Simulation summary

Calculations on NaBrF6 [R-3m] with HSE06 hybrid DFT (remark: doubtful: two programs disagree under PBEsol) yield a mean distance d_avg of the 12 nearest atoms from the Na site of 3.047 Å.